At the r2SCAN + spin-orbit coupling level, electrons in Hg4Te3S [P-4m2] (remark: The undoped crystal's own electrons and holes change the coefficient by 10 μV/K or more up to 10¹⁸ per cm³ at 300 K, up to 10¹⁹ at 600 K and up to 10¹⁹ at 900 K, and the second set's often at heavier doping and lower temperature too. Those values hang on the gap, and on giving electrons and holes the same relaxation time. r2SCAN usually makes a gap too narrow. HSE06 gives these bands a gap of 0.02 eV) shows a thermopower at 600 K for a doping level of 1e+18 cm⁻³ of -64 uV/K, a thermopower at 600 K for a doping level of 1e+19 cm⁻³ of -94 uV/K and a thermopower at 600 K for a doping level of 1e+20 cm⁻³ of -52 uV/K.
At the HSE06 + spin-orbit coupling level, n-type carriers in Li₄SeO₅ [#15] shows a thermopower at 600 K for a doping level of 1e+18 cm⁻³ of -544 uV/K, a thermopower at 600 K for a doping level of 1e+19 cm⁻³ of -347 uV/K, a thermopower at 600 K for a doping level of 1e+20 cm⁻³ of -164 uV/K and a thermopower at 600 K for a doping level of 1e+21 cm⁻³ of -47 uV/K.
At the r2SCAN + spin-orbit coupling level, hole-type charge carriers in Sr₃MgPdO₆ [#167] shows a thermopower at 600 K for a doping level of 1e+18 cm⁻³ of 778 uV/K, a thermopower at 600 K for a doping level of 1e+19 cm⁻³ of 579 uV/K, a thermopower at 600 K for a doping level of 1e+20 cm⁻³ of 381 uV/K and a thermopower at 600 K for a doping level of 1e+21 cm⁻³ of 183 uV/K.
According to HSE06 + spin-orbit coupling, electrons in Ca2AsI [R-3m] has a thermopower at 600 K for a doping level of 1e+18 cm⁻³ of -587 uV/K, a thermopower at 600 K for a doping level of 1e+19 cm⁻³ of -390 uV/K, a thermopower at 600 K for a doping level of 1e+20 cm⁻³ of -201 uV/K and a thermopower at 600 K for a doping level of 1e+21 cm⁻³ of -64 uV/K.
At the r2SCAN + spin-orbit coupling level, n-type carriers in Hg₅Te₄Se [#160] (remark: The undoped crystal's own electrons and holes change the coefficient by 10 μV/K or more up to 10¹⁹ per cm³ at 300 K, up to 10¹⁹ at 600 K and up to 10²⁰ at 900 K, and the second set's often at heavier doping and lower temperature too. Those values hang on the overlap, and on giving electrons and holes the same relaxation time. r2SCAN can close a real gap. HSE06 gives these bands a gap of 0.01 eV) shows a thermopower at 600 K for a doping level of 1e+18 cm⁻³ of -28 uV/K, a thermopower at 600 K for a doping level of 1e+19 cm⁻³ of -61 uV/K and a thermopower at 600 K for a doping level of 1e+20 cm⁻³ of -76 uV/K.
According to r2SCAN + spin-orbit coupling, holes in RuPS [P21/c] (remark: The undoped crystal's own electrons and holes change the coefficient by 10 μV/K or more up to 10¹⁸ per cm³ at 600 K and up to 10¹⁹ at 900 K, and the second set's often at heavier doping and lower temperature too. Those values hang on the gap, and on giving electrons and holes the same relaxation time. r2SCAN usually makes a gap too narrow. HSE06 gives these bands a gap of 1.23 eV) has a thermopower at 600 K for a doping level of 1e+18 cm⁻³ of 588 uV/K, a thermopower at 600 K for a doping level of 1e+19 cm⁻³ of 456 uV/K, a thermopower at 600 K for a doping level of 1e+20 cm⁻³ of 270 uV/K and a thermopower at 600 K for a doping level of 1e+21 cm⁻³ of 133 uV/K.
At the r2SCAN + spin-orbit coupling level, hole-type charge carriers in PtSiSb [#61] (remark: The undoped crystal's own electrons and holes change the coefficient by 10 μV/K or more up to 10¹⁸ per cm³ at 300 K, up to 10¹⁹ at 600 K and up to 10²⁰ at 900 K, and the second set's often at heavier doping and lower temperature too. Those values hang on the gap, and on giving electrons and holes the same relaxation time. HSE06 gives these bands a gap of 0.40 eV) shows a thermopower at 600 K for a doping level of 1e+18 cm⁻³ of 177 uV/K, a thermopower at 600 K for a doping level of 1e+19 cm⁻³ of 265 uV/K, a thermopower at 600 K for a doping level of 1e+20 cm⁻³ of 236 uV/K and a thermopower at 600 K for a doping level of 1e+21 cm⁻³ of 82 uV/K.
According to HSE06 + spin-orbit coupling, hole-type charge carriers in AgCuInGaTe₄ [#82] has a thermopower at 600 K for a doping level of 1e+18 cm⁻³ of 531 uV/K, a thermopower at 600 K for a doping level of 1e+19 cm⁻³ of 336 uV/K, a thermopower at 600 K for a doping level of 1e+20 cm⁻³ of 160 uV/K and a thermopower at 600 K for a doping level of 1e+21 cm⁻³ of 57 uV/K.
At the r2SCAN + spin-orbit coupling level, hole-type charge carriers in BaTa₂O₃(PO₄)₂ [#166] shows a thermopower at 600 K for a doping level of 1e+18 cm⁻³ of 793 uV/K, a thermopower at 600 K for a doping level of 1e+19 cm⁻³ of 594 uV/K, a thermopower at 600 K for a doping level of 1e+20 cm⁻³ of 396 uV/K and a thermopower at 600 K for a doping level of 1e+21 cm⁻³ of 196 uV/K.
According to HSE06 + spin-orbit coupling, n-type carriers in Li₂SnTeO₆ [#34] has a thermopower at 600 K for a doping level of 1e+18 cm⁻³ of -480 uV/K, a thermopower at 600 K for a doping level of 1e+19 cm⁻³ of -286 uV/K and a thermopower at 600 K for a doping level of 1e+20 cm⁻³ of -115 uV/K.
According to HSE06 + spin-orbit coupling, n-type carriers in willemite (Zn₂SiO₄) has a thermopower at 600 K for a doping level of 1e+18 cm⁻³ of -465 uV/K, a thermopower at 600 K for a doping level of 1e+19 cm⁻³ of -270 uV/K and a thermopower at 600 K for a doping level of 1e+20 cm⁻³ of -104 uV/K.
At the HSE06 + spin-orbit coupling level, n-type carriers in Ba₂Ag₂ZnO₂Se₂ [#64] shows a thermopower at 600 K for a doping level of 1e+18 cm⁻³ of -413 uV/K, a thermopower at 600 K for a doping level of 1e+19 cm⁻³ of -222 uV/K and a thermopower at 600 K for a doping level of 1e+20 cm⁻³ of -76 uV/K.
At the HSE06 + spin-orbit coupling level, n-type carriers in LiPF₆ [#148] shows a thermopower at 600 K for a doping level of 1e+18 cm⁻³ of -546 uV/K, a thermopower at 600 K for a doping level of 1e+19 cm⁻³ of -349 uV/K, a thermopower at 600 K for a doping level of 1e+20 cm⁻³ of -165 uV/K and a thermopower at 600 K for a doping level of 1e+21 cm⁻³ of -46 uV/K.
According to HSE06 + spin-orbit coupling, n-type carriers in Na₃LiP₂O₇ [#20] has a thermopower at 600 K for a doping level of 1e+18 cm⁻³ of -498 uV/K, a thermopower at 600 K for a doping level of 1e+19 cm⁻³ of -302 uV/K and a thermopower at 600 K for a doping level of 1e+20 cm⁻³ of -127 uV/K.
At the r2SCAN + spin-orbit coupling level, holes in K2HfF6 [C2/c] (remark: The holes are so heavy that they may hop rather than move in bands, which the calculation assumes) shows a thermopower at 600 K for a doping level of 1e+18 cm⁻³ of 821 uV/K, a thermopower at 600 K for a doping level of 1e+19 cm⁻³ of 622 uV/K, a thermopower at 600 K for a doping level of 1e+20 cm⁻³ of 424 uV/K and a thermopower at 600 K for a doping level of 1e+21 cm⁻³ of 221 uV/K.
According to r2SCAN + spin-orbit coupling, electrons in Zn2Si2SbAs3 [C2] has a thermopower at 600 K for a doping level of 1e+18 cm⁻³ of -440 uV/K, a thermopower at 600 K for a doping level of 1e+19 cm⁻³ of -270 uV/K, a thermopower at 600 K for a doping level of 1e+20 cm⁻³ of -166 uV/K and a thermopower at 600 K for a doping level of 1e+21 cm⁻³ of -86 uV/K.